DFT results

Formula	System	Method	Remark	¹⁷O quadrupole coupling constant (C_Q) [MHz]	Electric-field-gradient (EFG) asymmetry η
InGaZnO4 quenched into the amorphous state at 3 K ps⁻¹	O atom (bonded to 2 In and 2 Zn; 3.93 Å from the defect) at interstitial H (charge -1; as a hydroxyl; nearest metals Ga at 2.4 Å, In at 2.5 Å, In at 2.8 Å, In at 3.2 Å and Zn at 3.3 Å)	r2SCAN	such values missed their lab check; a learned potential made the glass; it may ionize in a larger cell; metals trap two of the electrons, and in HSE06 such forms are almost never as stable as charge +1; includes a lasting rearrangement of the glass	2.00	0.62